DFT results

A Zr atom (in C4H13N2OZr; bonded to 2 N and O, and to 2 O of the surface) of the adsorbed product of the step O-Zr(NMe2)3* + H2O → O-Zr(NMe2)2(OH)* + HNMe2 (earlier: Zr(NMe2)4 binds at O-H and loses NMe2 as HNMe2) on (101)-oriented α-cristobalite SiO₂ with a single-silanol surface concentration of 4.9 × 10¹⁴ cm⁻² (coverage 0.61 per nm²) was studied in PBEsol ΔSCF on r2SCAN+rVV10 geometries (remark: its lab check passed, but had no case like this; its calibration, in a metal, may not carry over; the product may have lower forms; less sure for a transition metal in a compound), where its Zr 3d5/2 XPS peak position on a binding-energy scale zeroed at the adsorbate-free surface's vacuum level and calibrated with one measured line equals 186.72 eV.

Within HSE06+D3(BJ)//r2SCAN+rVV10, a 2-atom Ir cluster on β-Si3N4(10-10) with 4.5 NH2 and 4.5 NH per nm² (lowest form found, unreacted with the surface) (remark: the same calculation in r2SCAN+rVV10 missed its lab check; a lower flat form between the capping groups may have been missed; rests on an intact structure that is metastable against reacting with the surface) is found to have a mean adsorption energy per atom relative to free atoms (positive = exothermic) of 3.21 eV.